Calculated properties

the gas-phase ligand exchange Al(CH3)2Cl + SiH2Cl2 → Al(CH3)Cl2 + SiH2ClCH3 was studied in PW6B95-D3(BJ)//ωB97X-D3(BJ) (remark: not checked against measurements), where its activation enthalpy at 298 K relative to the separated reactants on the singlet surface equals 61.8 kJ/mol. Within PBE0-D3(BJ), the gas-phase reaction GeCl3(NEt2) → GeHCl3 + EtN=CHMe (remark: not checked against measurements) is found to have a ΔH^‡(298 K), single step of 262.0 kJ/mol and a Δ‡S (one step, 298 K, 1 bar) of -6 J/(mol K). the gas-phase reaction Ga(vinyl)Cl2 → GaHCl2 + C2H2 was studied in ωB97M-V//PBE0-D3(BJ) (remark: not checked against measurements), where its ΔH^‡(298 K), single step equals 251.4 kJ/mol, its Δ‡G (one step, 298 K, 1 bar) equals 253 kJ/mol, its Δ‡G (one step, 500 K, 1 bar) equals 253 kJ/mol and its Δ‡G (one step, 700 K, 1 bar) equals 253 kJ/mol. Within PBE0-D3(BJ)//ωB97X-D3(BJ), the gas-phase reaction C6H5NH2 + Si(OH)(OSiH3)3 → H2O + Si(OSiH3)3(NHC6H5) (second reactant: a molecular model of a lone silanol; surface modeled: silica) (remark: not checked against measurements) is found to have an activation enthalpy at 298 K relative to the separated reactants on the singlet surface of 102.2 kJ/mol. Within PBE0-D3(BJ), the gas-phase reaction GeCl3(NEt2) → GeCl3(NHEt) + C2H4 (remark: not checked against measurements) is found to have a ΔH^‡(298 K), single step of 284.9 kJ/mol and a Δ‡S (one step, 298 K, 1 bar) of -1 J/(mol K). the gas-phase oxidative addition of H2O to Ru(CO)3 to form RuH(OH)(CO)3 was studied in PW6B95-D3(BJ)//ωB97X-D3(BJ) (remark: the same calculation in ωB97M-V missed its lab check on activation energies), where its activation enthalpy at 298 K relative to the separated reactants on the singlet surface equals -2.4 kJ/mol. Within r2SCAN-D4//PBE0-D3(BJ), the gas-phase reaction Al(EtCp)Cl2 → Al(CH3)Cl2 + cyclo[C(CH2)CHCHCHCH] (remark: the same calculation in ωB97M-V missed its lab check on main-group barriers; a bond opens before this saddle, over an unknown barrier) is found to have a ΔH‡_298 (single step) of 184.2 kJ/mol. the gas-phase reaction AlH2(MeCp) → AlH3 + cyclo[C(CH2)CHCHCHCH] was studied in optB88-vdW//PBE0-D3(BJ) (remark: the same calculation in ωB97M-V missed its lab check on main-group barriers; the saddle lies below the separated products; a bond opens before this saddle, over an unknown barrier), where its ΔH‡_298 (single step) equals 154.8 kJ/mol. the gas-phase reaction WO2I2 + H2 → WO2HI + HI was studied in ωB97M(2)//PBE0-D3(BJ) (remark: not checked against measurements), where its enthalpy of activation at 298 K (one step, relative to separated reactants) equals 152.3 kJ/mol. Within PBE0-D3(BJ), the gas-phase reaction GaH2(NEt2) → GaH + HNEt2 (remark: not checked against measurements) is found to have a ΔH^‡(298 K), single step of 232.2 kJ/mol and a Δ‡S (one step, 298 K, 1 bar) of 4 J/(mol K). Within PW6B95-D3(BJ)//ωB97X-D3(BJ), the homogeneous gas reaction in which NbF5 and SiH2Cl2 swap ligands to yield NbHF4 and SiHCl2F (remark: not checked against measurements) is found to have an activation enthalpy at 298 K relative to the separated reactants on the singlet surface of 55.7 kJ/mol. the gas-phase reaction WCl5 + SiH3NHSiH3 → W(N(SiH3)2)Cl4 + HCl (second reactant: a molecular model of an imide bridge; surface modeled: silicon nitride) was studied in PBE0-D3(BJ)//ωB97X-D3(BJ) (ωB97X-V for some structures) (remark: not checked against measurements; strong spin-orbit coupling is left out), where its 298 K activation enthalpy for the doublet channel measured from the separated-reactant asymptote equals 14.5 kJ/mol. gas-phase silyl group transfer between Al(CH3)2Cl and SiH2Cl2 producing Al(SiHCl2)(CH3)Cl and CH4 was studied in CCSD(T)//ωB97X-D3(BJ) (remark: not checked against measurements), where its activation enthalpy at 298 K relative to the separated reactants on the singlet surface equals 150.0 kJ/mol. Within PBE0-D3(BJ), the gas-phase reaction Bi(OMe)3 + H2O → Bi(OH)(OMe)2 + MeOH (remark: not checked against measurements; the barrier from the reactants' complex may be much higher) is found to have an enthalpy of activation at 298 K (one step, relative to separated reactants) of 10.9 kJ/mol and an activation entropy at 298 K and 1 bar for a single step, relative to separated reactants of -145 J/(mol K). Within PW6B95-D3(BJ)//ωB97X-D3(BJ), the homogeneous gas reaction in which TiF4 and SiH2Cl2 swap ligands to yield TiHF3 and SiHCl2F (remark: not checked against measurements) is found to have an activation enthalpy at 298 K relative to the separated reactants on the singlet surface of 82.1 kJ/mol. Within PBE0-D3(BJ)//ωB97M-V, the gas-phase reaction RuCpEt(CO)2 + NH3 → RuEt(NH2)(CO)2 + CpH (remark: not checked against measurements; the saddle lies below the separated products; the barrier from the reactants' complex may be much higher) is found to have an enthalpy of activation at 298 K (one step, relative to separated reactants) of 149.4 kJ/mol. the gas-phase oxidative addition of Si2H6 to W(CO)5 to form W(SiH3)2(CO)5 was studied in r2SCAN-D4//ωB97X-D3(BJ) (ωB97X-V for some structures) (remark: the same calculation in ωB97M-V missed its lab check on activation energies), where its activation enthalpy at 298 K relative to the separated reactants on the singlet surface equals -19.4 kJ/mol. the gas-phase reaction Si(CH3)3(NHSi(CH3)3) + Si(OH)(OSiH3)3 → Si(CH3)3(OSi(OSiH3)3) + Si(CH3)3(NH2) (second reactant: a molecular model of a lone silanol; surface modeled: silica) was studied in ωB97M-V//ωB97X-D3(BJ) (remark: not checked against measurements), where its activation enthalpy at 298 K relative to the separated reactants on the singlet surface equals 49.1 kJ/mol. Within r2SCAN-D4//PBE0-D3(BJ), the gas-phase reaction B(NEt2)3 + H2O → B(NEt2)2(OH) + HNEt2 (remark: not checked against measurements; the barrier from the reactants' complex may be much higher) is found to have an enthalpy of activation at 298 K (one step, relative to separated reactants) of 91.4 kJ/mol. the gas-phase addition MoO2Cl2 + Si2H6 → MoO(SiH3O)(SiH3)Cl2 was studied in PBE0-D3(BJ)//ωB97X-D3(BJ) (remark: not checked against measurements), where its activation enthalpy at 298 K relative to the separated reactants on the singlet surface equals 117.0 kJ/mol. Within r2SCAN-D4//ωB97X-D3(BJ), the gas-phase abstraction SiH4 + H → SiH3 + H2 (remark: the same calculation in ωB97M-V missed its lab check on activation energies) is found to have a 298 K activation enthalpy for the doublet channel measured from the separated-reactant asymptote of -11.5 kJ/mol. the gas-phase reaction SeH(hmds) → Se + SiMe3(NHSiMe3) (hmds: bis(trimethylsilyl)amido) was studied in r2SCAN-D4//PBE0-D3(BJ) (remark: not checked against measurements; the products need a change of spin), where its ΔH^‡(298 K), single step equals 129.7 kJ/mol. the gas-phase reaction Ru(cymene) + Si(OH)4 → RuH(OSi(OH)3)(cymene) (second reactant: a molecular model of a silanol, in a model with no Si-H; surface modeled: silica; cymene: p-cymene) was studied in ωB97M-V//ωB97X-D3(BJ) (ωB97X-V for some structures) (remark: not checked against measurements; another of the model's groups binds in the highest saddle, which may lie too low), where its activation enthalpy at 298 K relative to the separated reactants on the singlet surface equals -32.9 kJ/mol. the gas-phase oxidative addition of Si2H6 to Ru(CO)4 to form Ru(SiH3)2(CO)4 was studied in ωB97M-V//ωB97X-D3(BJ) (remark: this method missed its lab check on activation energies), where its activation enthalpy at 298 K relative to the separated reactants on the singlet surface equals -17.2 kJ/mol. Within ωB97M-V//ωB97X-D3(BJ), the gas-phase abstraction Ir(EtCp)(chd) + H → Ir(cyclo[CH2CHCHCHCHCH])(EtCp) + H2 (chd: 1,3-cyclohexadiene) (remark: this method missed its lab check on activation energies) is found to have a 298 K activation enthalpy for the doublet channel measured from the separated-reactant asymptote of 16.3 kJ/mol. Within r2SCAN-D4//ωB97X-D3(BJ), the gas-phase reaction RuO4 + SiH3NHSiH3 → RuO3(N(SiH3)2)(OH) (second reactant: a molecular model of an imide bridge; surface modeled: silicon nitride) (remark: not checked against measurements; spin-contaminated; part of the path wasn't followed, so the barrier may be higher) is found to have an activation enthalpy at 298 K relative to the separated reactants on the singlet surface of 104.6 kJ/mol. the gas-phase reaction Ti(NHEt)(NMe2)3 → Ti(NH2)(NMe2)3 + C2H4 was studied in PBE0-D3(BJ) (remark: not checked against measurements), where its ΔH^‡(298 K), single step equals 263.0 kJ/mol and its Δ‡S (one step, 298 K, 1 bar) equals -9 J/(mol K). Within ωB97M-V//ωB97X-D3(BJ), the gas-phase reaction Hf(CH3O)3Cp + B(OH)(OSiH3)2 → Hf(OB(OSiH3)2)(CH3O)2Cp + CH3OH (second reactant: a molecular model of boron's hydroxyl; surface modeled: silica) (remark: not checked against measurements; the saddle lies below the separated products) is found to have an activation enthalpy at 298 K relative to the separated reactants on the singlet surface of -25.5 kJ/mol. the gas-phase reaction SiH3(OPh) → SiH2 + phenol was studied in ωB97M(2)//PBE0-D3(BJ) (remark: not checked against measurements), where its ΔH^‡(298 K), single step equals 329.1 kJ/mol. the gas-phase reaction CH3C(O)OH + Si(OCH3)(OSiH3)3 → Si(OH)(OSiH3)3 + CH3OC(CH3)O (second reactant: a molecular model of a methoxy group; surface modeled: silica) was studied in PBE0-D3(BJ)//ωB97X-D3(BJ) (remark: not checked against measurements), where its activation enthalpy at 298 K relative to the separated reactants on the singlet surface equals 237.6 kJ/mol. Within ωB97M-V//ωB97X-D3(BJ), the gas-phase abstraction RhCl3 + SiH3 → RhCl2 + SiH3Cl (remark: this method missed its lab check on activation energies; a ground state's spin is unsure) is found to have a 298 K activation enthalpy for the doublet channel measured from the separated-reactant asymptote of -246.0 kJ/mol. the gas-phase reaction NiCl2 + H2 → NiHCl + HCl was studied in ωB97M(2)//ωB97M-V (remark: not checked against measurements; the saddle lies below the separated products; oxidative addition wasn't searched), where its enthalpy of activation at 298 K (one step, relative to separated reactants) equals 114.3 kJ/mol.